[SOGGA] PbSe2 (space group I4/mcm, No. 140): cell volume per atom = 25.7 Å3/atom
[HSE03] Nb5VAl2 (space group I4/mmm): average DOS within approximately ±0.4 eV of the Fermi level = 0.577 states/eV per atom, Hill shear modulus = 47.92 GPa, Young's modulus (Voigt–Reuss–Hill average) = 131.1 GPa, maximum phonon frequency at Γ (simulation cell) = 320.9 1/cm, mixing enthalpy with respect to P4/mmm V3Al and P4/mmm Nb3Al = 22.60 meV/atom, Voigt-Reuss-Hill Poisson ratio ν_VRH = 0.367
[HSEsol] Ta2NbWGe2Si6 (space group I4mm, No. 107): average DOS within approximately ±0.4 eV of the Fermi level = 0.219 states/eV per atom
[PBEsol] chalcopyrite CdSiSb2 (remark: doubtful: the gap is so narrow that the bands may be inverted): electron effective mass m* = 0.02 m_e